We ran PET-OMat-S (machine-learned potential) on Sr2CoPd3Ge4 (space group P-4m2, no. 115) and found that its volume is 19.7 Å³/atom.
We ran LDA on ScNiCr2O6 (space group R3, no. 146) (remark: not the ground state) and found that its calculated band gap is 0.00 eV.
We ran RPA@r2SCAN on anatase-type zirconium(IV) oxide (space group I4_1/amd, no. 141) and found that its formation energy is -3.62 eV/atom. When ZrO2 (baddeleyite, P21/c) is measured, the formation enthalpy is -258.2 kcal/mol.
When ZrTi2V6 (space group C2/m) (at 5 GPa) is calculated with r2SCAN, the volume is 14.6 Å³/atom.
When H4MnAs3NS6 (space group R3, no. 146) is calculated with PBEsol, the formation energy is -0.31 eV/atom.
We ran rVV10 on SrPbGe2O6 (space group Fm-3m, no. 225) and found that its volume is 11.9 Å³/atom.
When HfWSnS6 (space group R-3, no. 148) is calculated with r2SCAN+rVV10, the volume is 21.9 Å³/atom.
We ran PET-OMat-S (machine-learned potential) on Hf4AgIn3 (space group I4/mmm, no. 139) and found that its formation energy is -0.11 eV/atom.